Calculated properties

formula; system; functional; Wiberg index for the scandium–chlorine bond; minimum Sc–water Wiberg bond order; max. WBI(Sc–OH2)
aqueous-phase [ScCl(H2O)5]2+; oct., spin mult. 1; ωB97M-V/SMD//B3LYP-D4 with no outer waters; 0.85; 0.34; 0.40